Calculated properties

ScBiS3 [P21/m] by PET-OMat-S (machine-learned potential) (remark: without LO-TO splitting) -> highest zone-center phonon frequency 328 cm-1
YHOSe [P21/m], (010) surface, 11.8 Å film by HISS -> theoretical smallest direct gap 3.861 eV
Ba3Ru2ZnO9 [P-3m1], neutral Ru vacancy, 30-atom cell by DFT (r2SCAN) -> density of states within about 0.4 eV of the Fermi level 0.643 states/eV per atom
CaAuP (11-20) surface [P6<sub>3</sub>/mmc], 4.2 Å film by hybrid DFT (HSE06) -> theoretical band gap 1.26 eV
Ba<sub>2</sub>Ti<sub>3</sub>Se<sub>8</sub> (110) surface [C2/m], 19.8 Å film by sX-LDA -> electron affinity 3.68 eV
Ni<sub>3</sub>Fe (100) surface [P4/nmm], 4.9 Å film by DFT (PBEsol) -> surface energy 2.81 J/m2
K<sub>2</sub>NaAg<sub>3</sub>C<sub>6</sub>N<sub>6</sub> [P-31m], neutral K self-interstitial, 54-atom cell by hybrid DFT (HSE06) -> theoretical widest gap near the Fermi level 3.436 eV, theoretical gap between filled and empty levels 0.000 eV
AgSnInSe<sub>3</sub> (110) surface [Cmcm], 11.3 Å film by HISS -> ionization energy 6.02 eV